Calculated properties

We ran PBEsol on Cd2ZnMg3Te6 (Cm, no. 8) and found that its mean distance from Cd to its 4 nearest neighbours is 2.819 Å and its mean distance from Zn to its 4 nearest neighbours is 2.647 Å. When Cd4HgSTe4 (Imm2) is calculated with PBEsol, the mean distance from Cd to its 4 nearest neighbours is 2.769 Å.